Calculated properties

Ir_Ni in a-Ni60Nb40 (site-averaged) was studied in PBEsol on r2SCAN geometries (remark: not checked against measurements; a learned potential made the glass; only 2 sites gave a value; sites were chosen for an easy hop of the host's atom), where its dopant–vacancy pair binding energy, adjacent Ni vacancy, positive if attractive equals 0.14 eV and its barrier to jump into a neighbouring Ni vacancy equals 0.42 eV.